Simulation summary

We ran r2SCAN+rVV10 on a vacuum-separated ZrO$_2$ (111) slab containing 5 cation planes and constructed from the non-centrosymmetric orthorhombic structure (space group Pca2_1) (clean slab at +3% equibiaxial strain, polar axis along [001]) (remark: not checked against measurements; includes the effect of the field from its faces' net charge) and found that its surface excess stress per side of the slab, parallel to the 7.39 Å cell axis (negative if compressive) is 1.68 N/m, its excess stress per surface transverse to the 7.39 Å cell edge (positive values tensile) is -0.44 N/m and its unsigned excess shear stress τ per film face along the cell's 7.39 Å side is 0.03 N/m.